First-principles data

Crystal & System & Theory & Remark & Lanthanum 6s content of the orbital vacated by vertical electron removal [%] & Lanthanum 5d content of the orbital vacated by vertical electron removal [%] & Weight of the vertical-ionisation hole orbital outside the span of the occupied free-atom shells [%] & r$_{rms}$ (ionized orbital, vertical ionization) [Å] \\
\hline
gaseous LaBr & name: lanthanum monobromide & ωB97M-V//ωB97X-D3(BJ) & a ground state's spin is unsure; spin-contaminated; not a one-electron transition, so may not be a spectrum's first strong band & 71 & 24 & 5 & 2.3 \\
gaseous La(OH)2 & name: dihydroxolanthanum & ωB97M-V//ωB97X-D3(BJ) & - & 70 & 20 & 11 & 2.4 \\
gaseous La(NH2)2 & name: diamidolanthanum & ωB97M-V//ωB97X-D3(BJ) & - & 70 & 18 & 11 & 2.4 \\
gaseous La(iPr-fmd) & name: (N,N'-diisopropylformamidinato)lanthanum & ωB97M-V//ωB97X-D3(BJ) & a ground state's spin is unsure & 75 & 18 & 7 & 2.5 \\